Computed values

NiCoO2 (P4/mmm, No. 123); r2SCAN+U; net magnetic moment: 0.00 μB per atom
mullite-type Bi2Ga2Al2O9; HSEsol; net magnetic moment: 0.00 μB per atom
LiGaSiAs2Te (Cc, No. 9); r2SCAN+rVV10; net magnetic moment: 0.00 μB per atom
CdInGaSnP4 (I-4, No. 82); HSE06; net magnetic moment: 0.00 μB per atom
Ga3N2O2F11 (C2/m, No. 12); r2SCAN+rVV10; net magnetic moment: 0.00 μB per atom
Na2InAlSn4 (P21, No. 4); r2SCANh; net magnetic moment: 0.00 μB per atom
thallium niobate (TlNbO3) (R3m, No. 160); r2SCAN+rVV10; net magnetic moment: 0.00 μB per atom
NiZn2 (Immm); r2SCAN; net magnetic moment: 0.00 μB per atom